Calculated properties

Y27GaB53 [P-6m2, hexagonal]; DFT-r2SCAN; calculated VBM–CBM gap 0.0 eV
Ge2SiSe6 [C2/c, monoclinic], substitutional Fe impurity at the Si site; r²SCAN+rVV10, against HSE06's band edges; donor ionisation energy (EC − ED) 1.80 eV; acceptor level above the VBM 0.65 eV; deepest defect level measured from the nearest band edge 0.65 eV
double perovskite NiMnSc2O6; r²SCAN+U+rVV10; shear modulus of elasticity 97 GPa; E 253 GPa
La3Sn [Pm-3m, cubic], (221) face; DFT-r2SCAN; γ_surf 0.8 J/m^2
CsY2CuS4 [Cmcm, orthorhombic]; r²SCAN+rVV10; mean atomic volume 24 Å3/atom
In7AlP8 [F-43m], (331) surface; r²SCAN+rVV10 (remark: may be polar); γ_surf 1.1 J/m^2
Zn3BeSe4 [I-42m, tetragonal], (102) face; DFT-r2SCAN (remark: on (102), next to Se and Zn); kinetic barrier to dissociative adsorption of H2 gas with the r2SCAN meta-GGA 1.274 eV; energy barrier for H2 dissociation from the molecularly adsorbed state (r²SCAN) 1.33 eV; energy of the H2 dissociation transition state with the r2SCAN functional 1.27 eV; r²SCAN co-adsorption energy of adjacent H2 fragments 1.24 eV
LaHBr2 [P63/mmc, hexagonal]; rev-vdW-DF2; mean atomic volume 25 Å3/atom